Computed values

We ran r²SCAN on orthorhombic Ca2Cu8SbAs3 (space group Amm2) and found that its near-Fermi-level density of states (DOS, window half-width ≈ 0.4 eV) is 0.216 states/eV per atom and its alloy formation enthalpy from the P42/mnm parent compounds CaCu4Sb2 and CaCu4As2 is 9.235 meV/atom.
When a substitutional aluminum impurity at the germanium site (next to 3 Ir) in hexagonal Mg4IrRhGe2 (space group P-6m2) (substituted fraction x = 1/8) is calculated with r²SCAN+SOC (remark: doubtful: it includes the strain energy of another functional's geometry), the energy of substitution is -0.2 eV.
When monoclinic Bi2SSeI2 (space group Pm) is calculated with LDA, the average electron effective mass is 0.25 m₀.
We ran MS-PBEl on the (010) surface plane of orthorhombic BaSrCdAs2 (space group Cmc2_1) (t_film = 8.7 Å) (remark: doubtful: it includes the strain energy of another functional's geometry) and found that its surface energy per unit area is 0.6 J m⁻².